{"formula": "CsKCoCl4", "sg": "P2_1/m", "xc": "r2SCAN+U+rVV10", "average QTAIM atomic volume of Cs [Å^3]": 37.9, "average QTAIM atomic volume of K [Å^3]": 21.1, "average QTAIM atomic volume of Co [Å^3]": 12.4, "average QTAIM atomic volume of Cl [Å^3]": 33.6}
{"formula": "Tl2CdTiO4", "sg": "Pmn2_1", "xc": "r2SCAN+rVV10", "average QTAIM atomic volume of Tl [Å^3]": 30.3, "average QTAIM atomic volume of Cd [Å^3]": 17.4, "average QTAIM atomic volume of Ti [Å^3]": 8.4, "average QTAIM atomic volume of O [Å^3]": 15.6}
{"formula": "Hg2PaCl5", "sg": "I4/mmm", "xc": "r2SCAN+rVV10", "average QTAIM atomic volume of Hg [Å^3]": 34.7, "average QTAIM atomic volume of Pa [Å^3]": 18.8, "average QTAIM atomic volume of Cl [Å^3]": 32.4}
{"formula": "Li2ZnN2H2", "sg": "Pbcn", "xc": "DFT (r2SCAN)", "average QTAIM atomic volume of Li [Å^3]": 3.0, "average QTAIM atomic volume of Zn [Å^3]": 12.1, "average QTAIM atomic volume of N [Å^3]": 16.7, "average QTAIM atomic volume of H [Å^3]": 3.9}